Computed values

[r2SCAN ΔSCF] W(001)/o-Hf0.5Zr0.5O2/W(001) heterostructure with excess O at an areal density of 6.0 nm⁻², O atom (bonded to 2 W at 2.03 to 2.45 Å and 2 Hf at 2.12 to 2.35 Å; 2.4 Å from the defect's centre; 1.7 Å into the orthorhombic Hf0.5Zr0.5O2 from the electrode's outer plane that the polarization points away from) at interstitial H (0.9 Å outside the electrode's outer plane that the polarization points away from) in a stack (remark: atoms' shifts narrowly missed their lab check; one small model of the interface; the stack has a lower, rebuilt form): defect-induced shift in the O 1s binding energy of the same atom = -0.08 eV
[HSE06 ΔSCF] amorphous Al2O3 on amorphous InGaZn4O7, O atom (bonded to 1 Al at 1.91 Å, 1 Zn at 2.05 Å and 2 In at 2.17 to 2.28 Å; 2.5 Å from the defect's centre; 0.5 Å into the amorphous InGaZn4O7 from the interface) at interstitial O (charge -2; 0.6 Å into the amorphous Al2O3 from the interface) in a stack (remark: atoms' shifts narrowly missed their lab check; one small model of the interface; includes a wider rearrangement of the stack): O 1s core-level shift with respect to the mean binding energy in the interior of a-InGaZn4O7 without the defect = -0.43 eV
[r2SCAN ΔSCF] amorphous Al2O3 capacitor with TaN(001) electrodes and 4.8 excess O atoms per nm², O atom (bonded to 1 Si at 1.69 Å, 1 Al at 1.84 Å and 1 Ta at 2.23 Å; bonded to the added Si; 2.1 Å into the amorphous Al2O3 from the electrode's outer plane) at Si on Al's site (2.9 Å into the amorphous Al2O3 from the electrode's outer plane) in a stack (remark: atoms' shifts narrowly missed their lab check; one small model of the interface; the stack has a lower, rebuilt form; the shift's zero is unsure by a few tenths of an eV): ΔE_B(O 1s) relative to the mean E_B 3 to 5.5 Å from the metal in amorphous Al2O3 without the defect = 0.56 eV
[PBEsol ΔSCF on r2SCAN+rVV10 geometries] α-cristobalite SiO2(101) with 4.9 single silanols per nm², O atom (bonded to C and Zr; one of 4 alike) of intact adsorbed Zr(OiPr)4, coverage 0.61 per nm² (remark: not checked against measurements; at best metastable, as a reacted form is lower): core-level O 1s binding-energy shift (relative to O bonded to C and Zr in gaseous Zr(OiPr)4) = -0.16 eV
[HSE06 ΔSCF on r2SCAN geometries] amorphous In-Zn oxide (In:Zn = 2:1), O atom (neighbours In at 2.07 Å (which has 5 O), In at 2.10 Å (5 O), In at 2.13 Å (5 O); 2.63 Å from the defect) at an O vacancy (charge 0; the missing O was bonded to 3 In and 1 Zn; nearest metals In at 1.6 Å, In at 2.1 Å, In at 2.4 Å, Zn at 2.7 Å and In at 3.7 Å) (remark: not checked against measurements; a learned potential made the glass; it may ionize in a larger cell): O 1s XPS binding energy shift vs. the mean over O atoms in the defect-free film = -0.20 eV
[HSE06 ΔSCF on r2SCAN+rVV10 geometries] clean (-111)-oriented monoclinic HfO2 surface, O atom (in C11H10Co2O5; bonded to C; one of 3 alike) of the adsorbed product of the step CCTBA → CO* + C11H10Co2O5* (CCTBA dissociates at its Co-C bond), adsorption density 0.76 nm⁻² (remark: not checked against measurements; the product may have lower forms; less sure, as electrons probably drifted into a level that the hole pulls down): core-level O 1s binding-energy shift (relative to O bonded to C in gaseous CCTBA) = -0.63 eV
[HSE06 ΔSCF on r2SCAN geometries] amorphous oxide with a metal composition of In:Ga:Zn = 1:4:1, O atom (neighbours Ga at 1.79 Å (which has 4 O), Ga at 1.84 Å (4 O), Ga at 1.93 Å (5 O); 2.23 Å from the defect) at an O vacancy (charge +2; the missing O was bonded to 3 Ga; nearest metals Ga at 2.4 Å, Ga at 2.7 Å, Ga at 2.9 Å, Ga at 3.3 Å and Ga at 3.5 Å) (remark: not checked against measurements; a learned potential made the glass; without the cell's charged background, about 0.2 eV higher per unit of positive charge): O 1s XPS binding energy shift vs. the mean over O atoms in the defect-free film = 1.04 eV
[PBEsol ΔSCF on r2SCAN geometries] monoclinic ZrO2 (space group P21/c), Ti_Zr–F_O pair, charge +1, on the O site with 3 Zr at 2.05 to 2.16 Å, atom: O with 1 Ti at 1.88 Å and 2 Zr at 2.17 to 2.21 Å, 1.9 Å from the defect (remark: such values missed their lab check): O 1s core-level shift relative to the same site in the perfect crystal = 0.31 eV, ΔE_B(O 1s) relative to the perfect-crystal O site average = 0.09 eV
[HSE06 ΔSCF on r2SCAN geometries] hexagonal La2O3 (space group P-3m1), v_La–Ge_La pair, charge -2, atom: O with 3 La at 2.28 to 2.30 Å, 2.5 Å from the defect (remark: such values missed their lab check): O 1s core-level shift relative to the same site in the perfect crystal = -0.64 eV, ΔE_B(O 1s) relative to the perfect-crystal O site average = -0.51 eV
[HSE06 ΔSCF on r2SCAN geometries] amorphous oxide with a metal composition of In:Ga:Zn = 2:3:1, O atom (neighbours Ga at 1.85 Å (which has 4 O), In at 2.09 Å (5 O), In at 2.14 Å (4 O); 2.57 Å from the defect) at an O vacancy (charge +2; the missing O was bonded to 3 In; nearest metals In at 2.2 Å, In at 2.4 Å, In at 2.7 Å, Ga at 2.8 Å and Zn at 3.3 Å) (remark: not checked against measurements; a learned potential made the glass; without the cell's charged background, about 0.2 eV higher per unit of positive charge): O 1s XPS binding energy shift vs. the mean over O atoms in the defect-free film = 0.42 eV
[r2SCAN ΔSCF on r2SCAN+rVV10 geometries] Mo(110), with half a layer of O in threefold hollows (2×1), O atom (in C9H21O3Ti; bonded to C and Ti; one of 2 alike) of reacted Ti(OiPr)4 (split into C9H21O3Ti (on Mo and O) and C3H7O (on Mo)), coverage 0.55 per nm² (remark: not checked against measurements; other products may be lower): core-level O 1s binding-energy shift (relative to O bonded to C and Ti in gaseous Ti(OiPr)4, after adding the adsorbate-free surface's work function) = -0.31 eV, initial-state part of the O 1s shift (relative to O bonded to C and Ti in gaseous Ti(OiPr)4, after adding the adsorbate-free surface's work function) = 1.54 eV, final-state (screening) part of the O 1s shift (relative to O bonded to C and Ti in gaseous Ti(OiPr)4, after adding the adsorbate-free surface's work function) = -1.85 eV
[PBEsol ΔSCF on HSE06 geometries] orthorhombic Hf0.5Zr0.5O2(100) on amorphous SiO2, O atom (bonded to 2 Hf at 2.06 to 2.36 Å and 2 Zr at 2.14 to 2.28 Å; 2.4 Å from the defect's centre; 5.4 Å into the orthorhombic Hf0.5Zr0.5O2 from the interface) at an O vacancy (charge +1; spin moment 1 μB; 4.5 Å into the orthorhombic Hf0.5Zr0.5O2 from the interface) in a stack (remark: atoms' shifts narrowly missed their lab check; one small model of the interface; the alloy is an ordered stand-in; the mean of any spin-split line): defect-induced shift in the O 1s binding energy of the same atom = 0.21 eV
[HSE06 ΔSCF on r2SCAN+rVV10 geometries] OH-terminated amorphous InGaZnO4 (6.9 OH nm⁻²), O atom (in C6H19N3OTa; bonded to H and Ta) of the adsorbed product of the step O-Ta(NMe2)4* + H2O → O-Ta(NMe2)3(OH)* + HNMe2 (earlier: Ta(NMe2)5 binds at O-H and loses NMe2 as HNMe2), adsorption density 0.86 nm⁻² (remark: not checked against measurements; one small patch, and a learned potential made the glass; the surface is metastable, as it has a lower form; the product may have lower forms): oxygen 1s core-electron binding energy shift (ΔCEBE) from O bonded to 2 H in gaseous H2O = -3.63 eV
[LAK ΔSCF on r2SCAN geometries] a-Ga-Zn-O (cation ratio Ga:Zn = 1:2), O atom (neighbours Zn at 1.92 Å (which has 4 O), Zn at 1.93 Å (4 O), Zn at 2.02 Å (3 O), Zn at 2.06 Å (5 O); 3.53 Å from the defect) at an O vacancy (charge 0; the missing O was bonded to 1 Ga and 3 Zn; nearest metals Zn at 1.7 Å, Zn at 1.8 Å, Zn at 1.9 Å, Ga at 3.0 Å and Zn at 3.2 Å) (remark: not checked against measurements; a learned potential made the glass; includes a lasting rearrangement of the glass): O 1s XPS binding energy shift vs. the mean over O atoms in the defect-free film = -0.81 eV
[LAK ΔSCF on r2SCAN geometries] amorphous In-Ga oxide (In:Ga = 3:1), O atom (neighbours Ga at 1.96 Å (which has 4 O), In at 2.07 Å (5 O), In at 2.08 Å (5 O); 3.62 Å from the defect) at interstitial H (charge -1; as H on metal; nearest metals Ga at 1.7 Å, In at 2.3 Å, Ga at 2.9 Å, Ga at 3.2 Å and In at 3.3 Å) (remark: not checked against measurements; a learned potential made the glass; usually not the lowest form at this charge; without the cell's charged background, about 0.2 eV higher per unit of positive charge): O 1s XPS binding energy shift vs. the mean over O atoms in the defect-free film = -0.60 eV
[r2SCAN ΔSCF] Ga2O3 (amorphous), O atom (neighbours Ga at 1.83 Å (which has 4 O), Ga at 1.86 Å (4 O), Ga at 1.96 Å (6 O); 3.93 Å from the defect) at an O vacancy with one H 2.4 Å away (charge -1; as H on metal; the missing O was bonded to 4 Ga; the metals nearest to the vacant site are Ga at 1.2 Å, Ga at 1.5 Å, Ga at 3.2 Å, Ga at 3.4 Å and Ga at 3.4 Å) (remark: not checked against measurements; a learned potential made the glass; metals trap two of the electrons; without the cell's charged background, about 0.2 eV higher per unit of positive charge): O 1s XPS binding energy shift vs. the mean over O atoms in the defect-free film = -0.55 eV
[r2SCAN ΔSCF] a-Ga-Zn-O (cation ratio Ga:Zn = 5:1), O atom (neighbours Ga at 1.88 Å (which has 4 O), Ga at 1.90 Å (5 O), Ga at 1.91 Å (4 O); 2.16 Å from the defect) at an O vacancy (charge +2; the missing O was bonded to 2 Ga and 1 Zn; nearest metals Ga at 2.1 Å, Ga at 2.5 Å, Zn at 2.6 Å, Ga at 2.9 Å and Ga at 3.3 Å) (remark: not checked against measurements; a learned potential made the glass; includes a lasting rearrangement of the glass; without the cell's charged background, about 0.2 eV higher per unit of positive charge): O 1s XPS binding energy shift vs. the mean over O atoms in the defect-free film = 0.88 eV
[PBEsol ΔSCF on HSE06 geometries] SiO2 on Si0.75Ge0.25(110) strained to Si, O atom (bonded to 1 P at 1.61 Å and 1 Si at 1.63 Å with an angle of 152°; bonded to the added P; 1.8 Å into the amorphous SiO2 from the interface) at a Si dangling bond (backed by two O and one Si) with P in place of the Si (charge 0; 1.5 Å into the amorphous SiO2 from the interface) in a stack (remark: atoms' shifts narrowly missed their lab check; one small model of the interface): O 1s core-level shift with respect to the mean binding energy in the interior of a-SiO2 without the defect = -0.57 eV, oxygen 1s chemical shift excluding final-state screening, referred to the average photoemission line inside the amorphous SiO2 film without the defect = 0.42 eV, core-hole screening part of the oxygen 1s XPS peak shift from the mean position inside the defect-free amorphous SiO2 layer = -0.99 eV
[r2SCAN ΔSCF on HSE06 geometries] amorphous Al2O3/amorphous In3GaZn2O8 heterostructure, O atom (bonded to 3 Al at 1.73 to 2.04 Å; 5.0 Å from the defect's centre; 4.3 Å into the amorphous Al2O3 from the interface) at an O vacancy (charge 0; 0.4 Å into the amorphous Al2O3 from the interface) in a stack (remark: atoms' shifts narrowly missed their lab check; one small model of the interface): defect-induced shift in the O 1s binding energy of the same atom = 0.10 eV
[HSE06 ΔSCF on r2SCAN+rVV10 geometries] pristine bixbyite-type In2O3(111), O atom (bonded to H and C; donating an H bond to O) of intact adsorbed acetic acid, adsorption density 0.56 nm⁻² (remark: not checked against measurements; at best metastable, as a reacted form is lower): XPS chemical shift of O 1s vs. O bonded to H and C in the free AcOH molecule = -3.17 eV
[r2SCAN ΔSCF] a-In-Ga-O (cation ratio In:Ga = 1:5), O atom (neighbours Ga at 1.82 Å (which has 4 O), Ga at 1.89 Å (5 O), Ga at 1.89 Å (4 O); 3.89 Å from the defect) at interstitial H (charge -1; as H on metal; nearest metals Ga at 1.6 Å, Ga at 2.3 Å, Ga at 2.4 Å, Ga at 2.9 Å and In at 3.2 Å) (remark: not checked against measurements; a learned potential made the glass; usually not the lowest form at this charge; without the cell's charged background, about 0.2 eV higher per unit of positive charge): O 1s XPS binding energy shift vs. the mean over O atoms in the defect-free film = 0.07 eV
[PBEsol ΔSCF on HSE06 geometries] HfO2/SiO2 dielectric stack on the (001) surface of Si0.75Ge0.25 constrained in plane to the Si lattice constant, O atom (bonded to 2 Si at 1.61 to 1.63 Å with an angle of 148°; 2.1 Å from the defect's centre; at the Si0.75Ge0.25/SiO2 interface at the channel's lower face) at a Si dangling bond (backed by two Ge and one O) with added Cl (charge 0; 0.5 Å into the amorphous SiO2 from the Si0.75Ge0.25/SiO2 interface at the channel's lower face) in a stack (remark: atoms' shifts narrowly missed their lab check; one small model of the interface; the alloy is an ordered stand-in): defect-induced shift in the O 1s binding energy of the same atom = 0.07 eV, O 1s core-level shift in the initial-state approximation, with respect to the same atom in the absence of the defect = 0.07 eV, core-hole screening contribution to the O 1s shift with respect to the same atom in the absence of the defect = 0.00 eV
[r2SCAN ΔSCF] a-In-Zn-O (cation ratio In:Zn = 5:1), O atom (of a hydroxyl; neighbours In at 2.13 Å (which has 6 O), In at 2.29 Å (5 O), In at 2.36 Å (6 O); H at 0.968 Å; 0.97 Å from the defect) at interstitial H (charge +1; as a hydroxyl; nearest metals In at 2.5 Å, In at 2.6 Å, In at 2.7 Å, In at 2.8 Å and In at 3.2 Å) (remark: a learned potential made the glass; without the cell's charged background, about 0.2 eV higher per unit of positive charge): O 1s XPS binding energy shift vs. the mean over O atoms in the defect-free film = 1.53 eV
[PBEsol ΔSCF on r2SCAN+rVV10 geometries] CoSi2(111) without adsorbates, its outer trilayer consisting of one Co plane between two Si planes, O atom (bonded to W, and to Si of the surface) of intact adsorbed WOCl4, adsorption density 0.91 nm⁻² (remark: not checked against measurements; partly dissociated, with a bond stretched by over 18%; at best metastable, as a reacted form is lower): ΔBE(O 1s) vs. O bonded to W in WOCl4(g) (adsorbate-free surface work function Φ added) = -2.67 eV